As2 O7 Pd2 (C2/m) by HSE06 -> computed energy gap 2.64 eV
MgMn6Nb4O18 (magnesium manganese niobium oxide) (P3) by HSE06 -> computed energy gap 1.26 eV
NaAgPdF6 (sodium silver palladium fluoride) (P-31c) by HSE06 -> computed energy gap 2.24 eV
Sr2LaInTe4 (P2/m) by r²SCAN+rVV10 -> computed energy gap 0.15 eV